HSE06 ΔSCF gives an O atom (bonded to 1 H at 0.97 Å and 3 Al at 1.91 to 1.98 Å; bonded to the added H; 1.8 Å into the amorphous Al2O3 from the interface) at interstitial H (charge +1; 1.1 Å into the amorphous Al2O3 from the interface) in a stack of amorphous Al2O3 on amorphous InGaZn4O7 (remark: atoms' shifts narrowly missed their lab check; one small model of the interface) a core-level shift (CLS) of O 1s from its mean binding energy inside the pristine (defect-free) amorphous Al$_2$O$_3$ of 2.13 eV.